DFT results

Crystal  Symmetry  System  Method  Remark  Result
amorphous SiO2 surface at a coverage of 4.1 OH per nm²  -  F atom (bonded to Si of the surface) of reacted WF6 (split into F5W (on O) and F (on Si)), surface coverage 0.69 nm⁻²  r²SCAN ΔSCF on r²SCAN+rVV10 geometries  not checked against measurements; one small patch, and a learned potential made the glass; the surface is metastable, as it has a lower form; other products may be lower  F 1s binding energy shift relative to F bonded to W in gas-phase WF6 -0.86 eV; initial-state term of ΔE_B(F 1s) relative to F attached to W in WF6 gas -0.84 eV; F 1s BE shift due to final-state effects, referenced to F bound to W in WF6 vapor -0.02 eV
F⁺ fragment ion production via e⁻ + AlHF → AlH + F⁺ + 2e⁻ in the gas phase  -  -  CCSD(T)//ωB97X-D3(BJ)  not checked against measurements  thermodynamic threshold (T = 0 K) 22.60 eV
monoclinic HfO2  P21/c  Ca on Hf's site next to N on O's site, charge 0, at a 3-fold site of O, C1 symmetry, local vibrational mode: the only one, mainly a stretch of O-N  RPBE at r²SCAN's lattice  its lab check passed, but had no case like this  ν_harm 993 cm⁻¹
c-Si  -  (C_i–H_i) defect complex, charge 0, spin 1/2, about C1 symmetry, nucleus: C with 1 H at 1.10 Å and 3 Si at 1.84 to 1.91 Å, part of the defect, 1.84 Å from the atom with the most spin  DD-PBE0 on HSE06 geometries  -  N↑ − N↓ in the atom's Voronoi cell 0.016 electrons
Si27C18O45H54 supercell representing low-k OSG (SiCOH) with 2 terminal methyls per 3 Si  -  one CH4 molecule, guest at the transition state in a single cell's bottleneck, centred 1.77 Å from the closest atom of the undisturbed network, shortest nonbonded contact H···H = 2.15 Å  r²SCAN+rVV10  the glass is a bond-switching model; the gas only turns or shifts at the saddle; one of the path's saddles is unconfirmed, so the barrier may be too low; a lower path may be missing; the top is approximate, as no saddle converged  7th highest guest harmonic frequency in the frozen-host approximation 1330 cm⁻¹; 8th highest guest harmonic frequency in the frozen-host approximation 1320 cm⁻¹; 9th highest guest harmonic frequency in the frozen-host approximation 1310 cm⁻¹; 10th highest guest harmonic frequency in the frozen-host approximation 380 cm⁻¹; 11th highest guest harmonic frequency in the frozen-host approximation 230 cm⁻¹; 12th highest guest harmonic frequency in the frozen-host approximation 200 cm⁻¹
hydroxylated wurtzite ZnO(0001) (5.6 bridging OH/nm²)  -  surface O atom (bonded to H and Zn, and to In of the adsorbate; donating an H bond to O; 0.6 Å above the adsorbate-free surface's top heavy atom) beside the adsorbed product of the step O-InMe2* + H2O → O-InMe(OH)* + CH4 (earlier: InMe3 binds at O-H and loses Me as CH4), surface coverage 0.92 nm⁻²  r²SCAN ΔSCF on r²SCAN+rVV10 geometries  its lab check passed, but had no case like this; the slab has an unscreened polarization field; the product may have lower forms  final-state component of the O 1s CLS (referenced to the substrate line) 1.01 eV
amorphous multicomponent oxide with In, Ga and Zn cations in a mole ratio of 5:1:3  -  In atom (with a share of the trapped electrons; neighbours O at 2.15, 2.19, 2.23 and 2.34 Å; nearest metal Zn at 2.61 Å; 3.88 Å from the defect) at interstitial H (charge -1; as a hydroxyl; nearest metals Zn at 2.3 Å, Zn at 2.6 Å, Zn at 2.6 Å, In at 2.7 Å and Ga at 3.0 Å)  r2SCAN  a learned potential made the glass; it may ionize in a larger cell; metals trap two of the electrons, and in HSE06 such forms are almost never as stable as charge +1  increase in s-electron count within the atomic sphere relative to the same atom without the defect 0.15
Ta(CH3NCH2)(N(CH3)2) adsorbed on Al-terminated Al3Ta(110)  -  -  r²SCAN+rVV10//rev-vdW-DF2  the same calculation in rev-vdW-DF2 missed its lab check  energy of formation from Ta(s), CH4(g), NH3(g) and H2(g) 3.07 eV